| Compound | Symmetry | Case | Theory | Remark | Result |
|---|---|---|---|---|---|
| YAG (YAG) | Ia3̄d, cubic | Fe interstitial (Feᵢ) | DD-RSH-CAM | a lower state may be missing; the carriers may be the host's own; a charge may not be stable; a further charge may be stable; this method missed its lab check | highest stable charge 4 e |
| substitutional C on an O site with added F near the amorphous Al₂O₃/amorphous InGaZnO₄ interface | - | at a depth of 2.8 Å in amorphous InGaZnO₄ from interface 1 | HSE | one site in one model | net spin moment (charge state +5) 0.00 μB |
| the product complex of the gas-phase ligand exchange In(CH3)2F + Al(CH3)3 → In(CH3)3 + Al(CH3)2F | - | singlet | PBE0-D3(BJ)//ωB97X-D3(BJ) | not checked against measurements | enthalpy at 298 K relative to the separated reactants -159.5 kJ/mol |
| reaction of SnCl₂ with Si₂Cl₆ to form Sn(SiCl₃)Cl and SiCl₄ in the gas phase | - | - | ωB97X-D3(BJ) | - | Sn-Cl distance (reacting bond in the first reactant) 2.35 Å; Sn-Cl Mayer bond order (reacting bond in the first reactant) 1.01; Hirshfeld charge on the Sn in the first reactant 0.49 e; Si-Si distance (reacting bond in the second reactant) 2.31 Å; Si-Si Mayer bond order (reacting bond in the second reactant) 0.90; Hirshfeld charge on the Si at the reaction site in the second reactant 0.24 e |
| monoclinic hafnium oxide | - | substitutional W on the Hf site neighboring substitutional C on the O site (WHf–CO), +1 charge state, spin-1/2, at the O site with 4 Hf neighbors at an average distance of 2.20 Å, near-C1 symmetry | r²SCAN on HSE06 geometries | this charge is never the stable one | net spin on all the C atoms 0.66 electrons; net spin on all the Hf atoms 0.08 electrons; net spin on all the O atoms 0.27 electrons; net spin on all the W atoms -0.01 electrons |
| aqueous species Zr(C₆H₅O₇)(H₂O)₅⁺ | - | square antiprismatic, singlet, ligand bound by 1 alcohol O and 2 carboxyl O, protonated at carboxyl O; ligand, in any protonation state: citrate | ωB97M-V/SMD//B3LYP-D4 with no outer waters | - | Wiberg bond order from Zr to the ligand's alcohol O 0.81; lowest Wiberg bond order from Zr to the ligand's carboxyl O 0.51; highest Wiberg bond order from Zr to the ligand's carboxyl O 0.52; lowest Wiberg bond order from Zr to water 0.30; highest Wiberg bond order from Zr to water 0.35 |
| reaction (EtCp)* → cyclo[C(CHCH3)CHCHCHCH]* + H* on Co/Si-terminated CoSi2(110) | - | - | optB88-vdW//rev-vdW-DF2 | not checked against measurements | reaction energy (each species adsorbed separately) -0.23 eV |
| 3C-SiC | F-43m | Au on C's site, charge +2, 1 unpaired electron, no free-carrier scattering, 1e20 defects/cm³ | r²SCAN + T-matrix and Boltzmann transport | this method missed its lab check on dopants that give free carriers; the defect's scattering is probably a little low; leaves out scattering by the defect's spin or reorientation; may not be converged in the phonon mesh; rough, as its electronic state depends on the k-points; its structure depends on the supercell's size | lattice thermal conductivity at 200 K 149 W/(m K); lattice thermal conductivity at 400 K 117 W/(m K); lattice thermal conductivity at 600 K 92.7 W/(m K) |